Computed values

Calculations on ordered Al₀.₅In₀.₅Sb (space group R3m, No. 160) with SevenNet-0 (machine-learned potential) yield an atomic volume of 33.2 Å³/atom.
With PET-MAD-S 1.6 (machine-learned potential), we obtain for chalcopyrite AgAlSe₂ (space group I-42d, No. 122) (+3% (110) biaxial strain, out-of-plane dimension fixed) a total energy per atom referenced to zero strain of 16.06 meV per atom and an average in-plane normal stress (+ tensile, − compressive) of 3.278 GPa.
With PBEsol, we obtain for NiVAs₂ (space group Pmn2₁, No. 31) (uniaxial [100] strain of +1.6%) a total magnetic moment per atom of 0.22 Bohr magnetons per atom.
Calculations on Cs₂PbF₆ (space group Fm-3m, No. 225) (under an applied pressure of 2 GPa) with PET-OMAD-S (machine-learned potential) yield an atomic volume of 19.5 Å³/atom.